At the DFT-r2SCAN level, CuRh₃La₄ (Pmm2) shows an average QTAIM charge of La of 1.27 e, an average QTAIM charge of Rh of -1.40 e and an average QTAIM charge of Cu of -0.91 e.
According to DFT-r2SCAN, Pt3AuO6 (Cmmm) has an Au-projected spin moment magnitude from a calculation with spin-orbit coupling of 0.37 μ_B and a total spin magnetic moment with spin-orbit coupling of 0.75 μB per formula unit.
According to DFT-r2SCAN, RbOH (P2₁/m) has a density of states effective mass for electrons of 0.44 m_0, an effective density of states for electrons at T = 300 K of 7.4e+18 per cm³, a gap to the next-higher conduction band of 1.80 eV, a mh of 2.7 m_0, a DOS effective mass m*_DOS (holes) of 3.6 m_0 and a Nv at 300 K of 1.7e+20 per cm³.
According to DFT-r2SCAN, Au2SnBi (Pm) has an average QTAIM charge of Au of -0.63 e, an average QTAIM charge of Sn of 0.66 e and an average QTAIM charge of Bi of 0.60 e.